crystal, space group, functional, result
MoCoAl10, #148, DFT-LDA, density of electronic states g(E) within roughly 0.4 eV on either side of the Fermi level 0.486 states/eV per atom
WRh, #123, DFT (PBE), Debye characteristic temperature from elastic data 421.7 K
LiRhZn2, Fm-3m, MS2, density of electronic states g(E) within roughly 0.2 eV on either side of the Fermi level 0.313 states/eV per atom; average Fermi velocity 8.666 10⁵ m/s
Cu2HgO4, #141, SevenNet-0 (machine-learned potential), mean atomic volume 13 Å³/atom